rev-vdW-DF2//r²SCAN+rVV10 predicts that the reaction C4H12NSi* + NH3 → C4H14N2Si + H* at a full inhibitor layer of bis(dimethylamino)dimethylsilane (bound by SiMe2(NMe2)2 + H* → SiC4H12N* + C2H7N; 2.1 per nm²) on amorphous SiO2 with 4.1 OH per nm² (1.45 nm² cell) (remark: r2SCAN+rVV10 missed its lab check on layers' densities and losses; one patch of a glass that a learned potential made; the slab has a lower form) has a reaction barrier from the adsorbed state of 1.02 eV, a saddle-point energy relative to the isolated reactants of 0.71 eV, an energy of the adsorbed products relative to the separated reactants of 0.12 eV, an overall energy change of reaction from isolated reactants to isolated products of 1.14 eV and an energy of desorption of the volatile product of 1.02 eV.
HSE06-D3(BJ)//r²SCAN+rVV10 with a CCSD(T) cluster correction predicts that the reaction N-H* + AlMe2(OiPr) → N-AlMe(OiPr)* + CH4 (first ligand exchange) on NH₂/H-terminated Si(100)-(2×1) (one of each per dimer, all NH₂ on the same side of the dimer row) (cell area 1.18 nm²) (remark: r2SCAN+rVV10 missed its lab check on barriers) has a reaction barrier with respect to the adsorbed initial state of 1.34 eV, a ΔETS (vs. separated reactants) of -0.32 eV and a reverse activation barrier Ea,r with respect to the adsorbed products of 1.38 eV.
ωB97M-V//r²SCAN+rVV10 with a CCSD(T) cluster correction gives the reaction N-SiH3* + NH3 → N-SiH2(NH2)* + H2 (co-reactant's ligand exchange; following N-H* + SiH3(NiPr2) → N-SiH3* + HNiPr2; the grafted Si is bonded to one NH of the surface) on β-Si₃N₄(0001) terminated with 6.0 NH₂ and 6.0 NH groups per nm² (1.50 nm² supercell) (remark: r2SCAN+rVV10 missed its lab check on barriers) an energy barrier measured from the adsorbed state of 1.49 eV, an energy of the transition state above the separated reactants of 1.24 eV and an Eb,rev referenced to the adsorbed products of 1.80 eV.
r²SCAN+rVV10 predicts that the etch step (*Ge)2GeF2 → the surface without it + GeF2(g) (GeF2 leaving; once the site has reacted with 1 F2) on (100)-(2×1) Si₀.₅Ge₀.₅ with one F on each dimer atom (1.22 nm² supercell) (remark: this method missed its lab check on barriers; one random arrangement of the alloy) has a ΔE‡ of 1.55 eV, a reverse barrier from an intermediate of 0.61 eV and an overall barrier including desorption (largest rise from any state to a later one) of 2.25 eV.
HSE06-D3(BJ)//r²SCAN+rVV10 gives the reaction O-H* + MgCp2 → O-Mg(C5H5)* + CpH (first ligand exchange) on hydroxylated (0001) surface of α-Al₂O₃ with a bridging OH density of 15.3 nm⁻² (1.37 nm² supercell) (remark: r2SCAN+rVV10 missed its lab check on barriers; a higher saddle may lie on the way) an energy barrier measured from the adsorbed state of 0.95 eV, an energy of the transition state above the separated reactants of -0.45 eV, a reverse barrier from an intermediate of 1.12 eV and an overall energy barrier including desorption (largest rise from any state to a later one) of 1.09 eV.
HSE06-D3(BJ)//r²SCAN+rVV10 predicts that the reaction C3H8(g) → CH(CH3)2* + H* (dissociative adsorption; CH(CH3)2 goes to the Si atom and H to the C atom) at an atom of a step's edge and the lower terrace's nearest (bare Si and bare C) on otherwise H-covered 4H-SiC(000-1) with bilayer steps (2.62 nm² cell) (remark: r2SCAN+rVV10 missed its lab check on barriers) has an energy barrier measured from the adsorbed state of 0.56 eV, an energy of the transition state above the separated reactants of 0.13 eV, a reverse activation barrier Ea(rev) of 2.99 eV and a ΔE‡_overall, largest rise from any state to a subsequent one of 0.56 eV.